Calculated properties

[DFT-PBEsol] SnBe2GeP4 (space group No. 82): formation energy from the elements = -0.2 eV per atom